First-principles data

[PBEsol] Ti2CuAl (space group Pmmm, No. 47): mean density of states in a window of roughly ±0.2 eV centred on EF = 0.872 states/eV per atom
[LDA] Zr2GaB (space group R-3m), +1% biaxial strain in the (11-20) plane: mean density of states in a window of roughly ±0.2 eV centred on EF = 0.528 states/eV per atom, Fermi velocity averaged over the Fermi surface = 4.174 10⁵ m/s
[rev-vdW-DF2] Mo3S4Te2 (space group P-3m1, No. 164): mean density of states in a window of roughly ±0.2 eV centred on EF = 0.374 states/eV per atom
[PBEsol] Ta3Co2Cu (space group P4/mmm, No. 123): mean density of states in a window of roughly ±0.2 eV centred on EF = 0.966 states/eV per atom, Hill shear modulus = 63.35 GPa, Hill-averaged Young's modulus = 173.7 GPa, elastic stiffness c11 = 323.1 GPa, elastic stiffness c12 = 163.1 GPa, elastic stiffness c13 = 184.8 GPa
[r2SCAN+SOC] Rh2Ir3Pt3 (space group C222): mean density of states in a window of roughly ±0.2 eV centred on EF = 1.197 states/eV per atom
[WC] Co2Al3 (space group P-3m1), -2% biaxial strain in the (11-20) plane: mean density of states in a window of roughly ±0.2 eV centred on EF = 0.755 states/eV per atom
[HSE06] Y2Fe2In (space group Cmmm, No. 65), (010) in-plane biaxial strain of +1.6%, no out-of-plane cell relaxation: mean density of states in a window of roughly ±0.2 eV centred on EF = 0.527 states/eV per atom, energy difference ΔE with respect to the unstrained lattice = 6.727 meV per atom, average of the two in-plane principal stresses (tension taken as positive) = 3.113 GPa
[WC] iron palladium (space group Pm-3m, No. 221) (remark: not the ground state): mean density of states in a window of roughly ±0.2 eV centred on EF = 1.442 states/eV per atom, Fermi velocity averaged over the Fermi surface = 2.848 10⁵ m/s, spin polarisation of the electronic states near the Fermi level = -83.09 %, highest spin magnetic moment among all atomic sites = 3.035 μ_B [observed: FePd (CuAuI type, P4/mmm): ordered moment 2.85 μB (for Fe)]